First-principles data

| Formula | System | Functional | Remark | 0 K dissociation energy [eV] |
|---|---|---|---|---|
| gas-phase dissociation GaBr3(py)⁺ → GaBr2(py) + Br⁺ | py: pyridine | ωB97M-V//ωB97X-D3(BJ) | not checked against measurements | 6.47 |
| the gas-phase dissociation CHF2⁻ → CF2⁻ + H | - | ωB97M-V//ωB97X-D3(BJ) | not checked against measurements | 3.22 |
| WCl3Br⁻ formation by gas-phase elimination of atomic Cl from WCl4Br⁻ | - | ωB97M-V//ωB97X-D3(BJ) | not checked against measurements; far from the other functionals | 3.91 |
| dissociation of Co(NH2)2⁺ into Co(NH2) and NH2⁺ in the gas phase | - | ωB97M-V//ωB97X-D3(BJ) | not checked against measurements; spin-contaminated | 6.43 |